{"formula": "Na2TeI6", "sg": "P312", "xc": "HSE06", "calculated least direct gap [eV]": 2.67, "calculated band gap with spin-orbit coupling [eV]": 2.12}
{"formula": "Al2Ge3N4", "sg": "Pca21", "xc": "r2SCAN", "density [g/cm³]": 4.52, "energy above competing phases [meV/atom]": 90, "cohesive energy [eV/atom]": 4.92}
{"formula": "Nb5O7", "sg": "Pmm2", "xc": "r2SCAN", "volume [Å³ per atom]": 12.2}
{"formula": "TaS3", "sg": "P-1", "xc": "r2SCAN+rVV10", "calculated band gap [eV]": 0.31, "experiment": "TaS3 (orthorhombic, C2221): band gap 0.14 eV (Peierls gap 2Δ of the charge-density-wave state)"}
{"formula": "PdHf2O6", "sg": "P42/mnm", "xc": "r2SCAN", "density [g/cm³]": 8.63, "energy above competing phases [meV/atom]": 84, "cohesive energy [eV/atom]": 6.36}
{"formula": "TiIrSi", "sg": "Pnma", "xc": "the RPA on formation and cohesion (on r2SCAN's orbitals)", "remark": "from hcp Ti", "formation energy by the RPA [eV per atom]": -0.98}
{"formula": "AlPO4", "sg": "P-43n", "xc": "r2SCAN+rVV10", "formation energy [eV per atom]": -2.85, "experiment": "AlPO4 (berlinite, P3121): formation enthalpy -1733.4 kJ/mol, or -2.9942 eV/atom (298.15 K)"}
{"formula": "KTlBiF6", "sg": "P31c", "case": "(2-1-12) surface", "xc": "r2SCAN", "remark": "perhaps lowered by a distortion", "surface energy [J/m²]": 0.39}
{"formula": "In2SiO5", "sg": "P-1", "xc": "r2SCAN", "volume [Å³ per atom]": 12.3}
{"formula": "Ba3La2Sb4", "sg": "C2/c", "xc": "r2SCAN", "magnetic moment [μB per atom]": 0.00}
{"formula": "KLiMn5Cu2As5", "sg": "P-4m2", "xc": "r2SCAN", "largest atomic moment [μB]": 3.94, "magnetisation [T]": 0.00, "size of the spin polarisation at Fermi level [%]": 0.00, "lead of parallel spins over the best other order [meV per magnetic atom]": -334}
{"formula": "ZrTiCr2Ge2 (110) surface", "sg": "I4mm", "xc": "r2SCAN", "work function [eV]": 4.03}
{"formula": "In5Al7O18", "sg": "Cm", "xc": "HSE06", "Young's modulus in HSE06 [GPa]": 202, "shear modulus in HSE06 [GPa]": 78, "bulk modulus [GPa]": 167}
{"formula": "Ag2MnV3S8", "sg": "P213", "case": "(100) surface", "xc": "r2SCAN+rVV10", "surface energy [J/m²]": 0.59}
{"formula": "Bi3OS2I3", "sg": "P31m", "xc": "HSE06", "calculated band gap [eV]": 2.26}
{"formula": "LiTi2Co2Rh4Sn3", "sg": "P-3m1", "case": "double counting: fixed, bands: pbesol, kelvin: 300", "xc": "PBEsol+DMFT at 300 K with a fixed double counting, paramagnetic", "paramagnet's gap by DMFT [eV]": 0.0, "mass enhancement by DMFT": 2.66, "electronic heat capacity coefficient γ by DMFT, per formula unit [mJ/(mol K²)]": 115.4, "paramagnet's largest lasting local moment along one axis by DMFT [μB]": 0.64, "largest instantaneous local moment along one axis by DMFT [μB]": 1.56}
{"formula": "Re3Se4Cl", "sg": "P-1", "xc": "HSE06", "calculated least direct gap [eV]": 1.91, "calculated band gap with spin-orbit coupling [eV]": 1.61, "experiment": "optical gap 1.48 eV (indirect, exfoliated multilayer flakes)"}
{"formula": "Cd3Fe5Ga4S16", "sg": "P1", "xc": "HSE06", "calculated band gap [eV]": 2.15}
{"formula": "LaY2AlO6", "sg": "Cmc21", "xc": "HSE06", "calculated least direct gap [eV]": 6.20}
{"formula": "K2SnTe5 (100) surface", "sg": "I4/mcm", "xc": "r2SCAN", "surface energy [J/m²]": 0.18}
{"formula": "RhRu2O6", "sg": "P42/mnm", "xc": "r2SCAN", "formation energy [eV per atom]": -1.14}
{"formula": "Sc2Si", "sg": "P2/c", "xc": "r2SCAN", "remark": "the magnetic order is undecided", "magnetic moment [μB per atom]": 0.01}
{"formula": "NaCdBi", "sg": "Pnma", "xc": "r2SCAN", "volume [Å³ per atom]": 28.8}
{"formula": "Sc6Ga2B", "sg": "Fm-3m", "xc": "r2SCAN", "magnetic moment [μB per atom]": 0.00}